Calculated properties

Q: What does PET-MAD-S 1.6 (machine-learned potential) give for YSc6AlN8 (space group Fm-3m, no. 225)?
A: The Voigt–Reuss–Hill shear modulus is 154.6 GPa, the E_Hill is 366.7 GPa, the ω_max(Γ) of the simulation cell is 651.9 1/cm and the mixing enthalpy with respect to Pm-3m Sc3AlN4 and Pm-3m YSc3N4 is -30.79 meV atom⁻¹.